Simulation summary

| compound | theory | energy referenced to the starting point [eV] |
|---|---|---|
| Si: silicon with 1 B and 3 N added, and 3 Si removed, structure c9d22d | PBEsol | -0.71 |